When a (10-11)-oriented surface of HgAs2 (mercury arsenide) in P-3m1, trigonal (film thickness 5.6 Å) is calculated with DFT (PBEsol), the mean NN distance is 2.602 angstrom, the height difference between the highest and lowest nuclei in the film is 4.679 angstrom and the minimum nearest-neighbour distance is 2.461 angstrom. We ran hybrid DFT (HSE06) on a (10-10)-oriented surface of Hf-Ti-Al compound Hf2TiAl3 in P6_3/mmc, hexagonal (film thickness 13.9 Å) (remark: doubtful: it includes the strain energy of another functional's geometry) and found that its surface formation energy is 1.8 J/m². We ran PET-MAD-S 1.6 (machine-learned potential) on neutral F in an interstitial position in lanthanum diselenide (LaSe2) in C2/m, monoclinic (Se-rich environment, 24 atoms per supercell) and found that its formation energy is -2.8 eV. We ran r2SCAN+SOC on the Mg-Au-Ag compound Mg2AuAg in Fm-3m, cubic (remark: doubtful: it includes the strain energy of another functional's geometry) and found that its enthalpy of formation is -0.4 eV atom⁻¹.